1. amorphous organosilica (SiCOH) with a quarter of its siloxane linkages replaced by Si-CH2-Si (represented by Si32C16O48H32), one N2 molecule, at one cell's lowest site, centred 3.25 Å from the nearest atom of the undisturbed glass, closest contact N to H 2.98 Å, at rest: r2SCAN+rVV10 (remark: the glass is a bond-switching model) Bader charge of the molecule -0.01 e, bond length in the molecule 1.112 Å, largest displacement of an atom of the glass 0.05 Å, strain energy of the glass 0.00 eV